DFT results

Task: estimate the PBEsol result for polar orthorhombic (Pca21) Hf0.5Zr0.5O2 with Al on 3.12% of the cation sites, Gd on 3.12% of the cation sites and compensating vacancies on 1.56% of the O sites (stress-free, one quasi-random Hf15Zr15AlGdO63 cell, single domain, axis 1 the long one and 3 along the polarization as counted from fluorite) (remark: not checked against measurements).
Answer: stiffness matrix element C11 335 GPa, stiffness matrix element C22 371 GPa, stiffness matrix element C33 370 GPa, stiffness matrix element C23 126 GPa, stiffness matrix element C13 106 GPa and stiffness matrix element C12 135 GPa

Task: estimate the r2SCAN result for Y- and V-codoped o-Hf0.5Zr0.5O2 (Pca2₁), Y at 9.38% and V at 9.38% of the cation sublattice (unstressed, one Hf13Zr13Y3V3O64 special quasi-random structure, single-domain, long axis labelled 1, positive 3 along the polarization relative to the fluorite parent phase) (remark: not checked against measurements; the polar phase is strongly distorted).
Answer: stiffness matrix element C11 227 GPa, stiffness matrix element C22 334 GPa, stiffness matrix element C33 359 GPa, stiffness matrix element C23 129 GPa, stiffness matrix element C13 75 GPa and stiffness matrix element C12 89 GPa

Task: estimate the r2SCAN result for polar orthorhombic (Pca21) HfO2 with Y on 6.25% of the cation sites, Ce on 3.12% of the cation sites and compensating vacancies on 1.56% of the O sites (stress-free, one quasi-random Hf29Y2CeO63 cell, single domain, axis 1 the long one and 3 along the polarization as counted from fluorite) (remark: not checked against measurements).
Answer: stiffness matrix element C11 360 GPa, stiffness matrix element C22 391 GPa, stiffness matrix element C33 391 GPa, stiffness matrix element C23 128 GPa, stiffness matrix element C13 111 GPa and stiffness matrix element C12 140 GPa

Q: What does HSE06 give for wurtzite ZnO with Na on 8.33% of the cation sites and compensating vacancies on 4.17% of the O sites (stress-free, one quasi-random Zn44Na4O46 cell, single domain) (remark: not checked against measurements)?
A: The stiffness matrix element C11 is 169 GPa, the stiffness matrix element C12 is 96 GPa, the stiffness matrix element C13 is 83 GPa, the stiffness matrix element C33 is 177 GPa and the stiffness matrix element C44 is 36 GPa.

Q: What does r2SCAN give for Ca-substituted wurtzite ZnS (8.33% cation-site substitution) (stress-free, Zn44Ca4S48 SQS supercell, one configuration, monodomain) (remark: not checked against measurements)?
A: The stiffness matrix element C11 is 113 GPa, the stiffness matrix element C12 is 58 GPa, the stiffness matrix element C13 is 48 GPa, the stiffness matrix element C33 is 113 GPa and the stiffness matrix element C44 is 26 GPa.

Q: What does LDA give for the polar orthorhombic Pca21 phase of ZrO2 in which aluminum replaces 12.5% of the cations, filling consecutive cation planes normal to c one at a time, and 3.12% of the oxygen atoms are removed for charge balance (zero external stress, Zr28Al4O62 periodic cell, one domain, index 1 for the long axis and 3 for the polar axis, pointing along P relative to fluorite) (remark: not checked against measurements)?
A: The stiffness matrix element C11 is 320 GPa, the stiffness matrix element C22 is 379 GPa, the stiffness matrix element C33 is 384 GPa, the stiffness matrix element C23 is 133 GPa, the stiffness matrix element C13 is 107 GPa and the stiffness matrix element C12 is 136 GPa.

Q: What does HSE06 give for Fe-substituted wurtzite AlN (8.33% cation-site substitution) (stress-free, Al44Fe4N48 SQS supercell, one configuration, monodomain) (remark: not checked against measurements)?
A: The stiffness matrix element C11 is 392 GPa, the stiffness matrix element C12 is 142 GPa, the stiffness matrix element C13 is 114 GPa, the stiffness matrix element C33 is 367 GPa and the stiffness matrix element C44 is 117 GPa.

Q: What does r2SCAN+rVV10 give for the polar orthorhombic Pca21 phase of HfO2 in which lanthanum replaces 12.5% of the cations, filling consecutive cation planes normal to c one at a time, and 3.12% of the oxygen atoms are removed for charge balance (zero external stress, Hf28La4O62 periodic cell, one domain, index 1 for the long axis and 3 for the polar axis, pointing along P relative to fluorite) (remark: not checked against measurements; the polar phase is strongly distorted)?
A: The stiffness matrix element C11 is 369 GPa, the stiffness matrix element C22 is 396 GPa, the stiffness matrix element C33 is 357 GPa, the stiffness matrix element C23 is 132 GPa, the stiffness matrix element C13 is 118 GPa and the stiffness matrix element C12 is 147 GPa.

Task: estimate the LDA result for wurtzite GaN with Zn on 25% of the cation sites and Ge on 25% of the cation sites (stress-free, one quasi-random Ga24Zn12Ge12N48 cell, single domain) (remark: not checked against measurements).
Answer: stiffness matrix element C11 337 GPa, stiffness matrix element C12 132 GPa, stiffness matrix element C13 100 GPa, stiffness matrix element C33 385 GPa and stiffness matrix element C44 87 GPa

Task: estimate the PBEsol result for Mg- and Ta-codoped o-HfO2 (Pca2₁), Mg at 3.12% and Ta at 6.25% of the cation sublattice (unstressed, one Hf29Ta2MgO64 special quasi-random structure, single-domain, long axis labelled 1, positive 3 along the polarization relative to the fluorite parent phase) (remark: not checked against measurements).
Answer: stiffness matrix element C11 379 GPa, stiffness matrix element C22 392 GPa, stiffness matrix element C33 383 GPa, stiffness matrix element C23 127 GPa, stiffness matrix element C13 112 GPa and stiffness matrix element C12 147 GPa

Task: estimate the r2SCAN+rVV10 result for Ba- and Nb-codoped o-ZrO2 (Pca2₁), Ba at 6.25% and Nb at 12.5% of the cation sublattice (unstressed, one Zr26Nb4Ba2O64 special quasi-random structure, single-domain, long axis labelled 1, positive 3 along the polarization relative to the fluorite parent phase) (remark: not checked against measurements).
Answer: stiffness matrix element C11 301 GPa, stiffness matrix element C22 323 GPa, stiffness matrix element C33 317 GPa, stiffness matrix element C23 111 GPa, stiffness matrix element C13 90 GPa and stiffness matrix element C12 116 GPa

Task: estimate the LDA result for polar o-ZrO2 co-doped with cation-site La (6.25%) and anion-site Cl (3.12%) (unstressed, one Zr30La2O62Cl2 special quasi-random structure, single-domain, long axis labelled 1, positive 3 along the polarization relative to the fluorite parent phase) (remark: not checked against measurements).
Answer: stiffness matrix element C11 357 GPa, stiffness matrix element C22 345 GPa, stiffness matrix element C33 323 GPa, stiffness matrix element C23 115 GPa, stiffness matrix element C13 108 GPa and stiffness matrix element C12 150 GPa

Q: What does LDA give for Sc- and Mo-codoped o-HfO2 (Pca2₁), Sc at 6.25% and Mo at 3.12% of the cation sublattice (unstressed, one Hf29Sc2MoO64 special quasi-random structure, single-domain, long axis labelled 1, positive 3 along the polarization relative to the fluorite parent phase) (remark: not checked against measurements)?
A: The stiffness matrix element C11 is 409 GPa, the stiffness matrix element C22 is 406 GPa, the stiffness matrix element C33 is 393 GPa, the stiffness matrix element C23 is 136 GPa, the stiffness matrix element C13 is 126 GPa and the stiffness matrix element C12 is 162 GPa.